Simulation summary

r2SCAN+rVV10 predicts that the reaction [C5H7O2]* + MoO2Cl2 → Cl* + [C5H7O2]MoO2Cl* at a full inhibitor layer of acetylacetone (enol) (bound by Hacac + OH* → C5H7O2* + H2O; 0.7 per nm²) on model SiOCH: methylated a-SiO2, 2.8 Si-CH3 nm⁻², 1.4 OH nm⁻² (1.45 nm² cell) (remark: not checked against measurements; from a constrained structure, not a true saddle; one patch of a glass that a learned potential made; the slab may have a lower form) has a TS energy relative to separated reactants of 1.52 eV and an ETS − EIS, with the adsorbed state as initial state (IS) of 1.99 eV.